First-principles data

With LDA, we obtain for Ge2Y2Te5 (space group P-3m1) a lowest ω$_{opt}$(Γ) (< 0 if imaginary) of 29.31 1/cm.

With PBEsol, we obtain for ordered Sn$_{0.25}$Ge$_{0.25}$Si$_{0.5}$O$_2$ (space group Immm) (pressure: 6 GPa) a lowest ω$_{opt}$(Γ) (< 0 if imaginary) of 129.7 1/cm, a mean clamped-ion dielectric constant of 3.919 and a polarization-averaged long-wavelength refractive index of 1.980.